With r2SCAN, we obtain for gallium-site zinc (site 1 of 4) in ordered In0.375Ga0.625P [Fmm2] (1 in every 10 substituted) a unit-cell edge length a of 7.891 Å, a unit cell dimension b of 7.912 Å, a lattice parameter c of 22.70 Å, an average nearest-neighbor distance at the 4-coordinate dopant site of 2.362 Å and a relative variation of the volume per atom of -0.067 %.

Calculations on antimony-site germanium (site 1 of 3) in Al2 In2 P1 Sb3 [Pm] (1 in every 12 substituted) with r2SCAN yield a unit-cell edge length a of 7.497 Å, a unit cell dimension b of 4.322 Å, a lattice parameter c of 7.622 Å, an average nearest-neighbor distance at the 4-coordinate dopant site of 2.558 Å and a relative variation of the volume per atom of -1.625 %.

With r2SCAN, we obtain for zinc-site lithium in pyrite-type ZnO2 (1 in every 16 substituted) a unit-cell edge length a of 4.860 Å, an average nearest-neighbor distance at the 6-coordinate dopant site of 2.108 Å and a relative variation of the volume per atom of -0.756 %.

With HSE06, we obtain for Rb1 Sb1 Sr1 [P4/nmm] a unit-cell edge length a of 5.677 Å and a lattice parameter c of 8.576 Å.